Simulation summary

PBE predicts that NiPt (#12) has a shortest interatomic distance of 2.599 Å. PBEsol predicts that TiMoPt2Ni2 (Cm) has a shortest interatomic distance of 2.606 Å. r2SCAN gives TaW2Mo2 (C2/m) a shortest interatomic distance of 2.726 Å. PBE gives Cr2VTe4 (C2/m) a shortest interatomic distance of 2.718 Å. PBE predicts that Ta6C5Si (#12) has a shortest interatomic distance of 2.179 Å. PBE gives ScInN2 (C2/m) a shortest interatomic distance of 2.247 Å. PBEsol predicts that R-Nb2O5 has a shortest interatomic distance of 1.789 Å. PBEsol predicts that FeCu4Al5 (#12) has a shortest interatomic distance of 2.401 Å. PBEsol predicts that beta-Ga2O3 (#12) has a shortest interatomic distance of 1.840 Å. PBEsol gives FeCo2Ni2 (#12) a shortest interatomic distance of 2.449 Å. PBEsol gives CoPd (#12) a shortest interatomic distance of 2.433 Å. r2SCAN gives TaVO5 (#11) a shortest interatomic distance of 1.599 Å. r2SCAN gives ordered Si0.5Ge0.5O2 (#4) a shortest interatomic distance of 1.601 Å. PBEsol predicts that TiSiGe (#12) has a shortest interatomic distance of 2.413 Å. r2SCAN predicts that TaNbAsP (#7) has a shortest interatomic distance of 2.553 Å. PBE predicts that YSc2In2N5 (C2/m) has a shortest interatomic distance of 2.235 Å.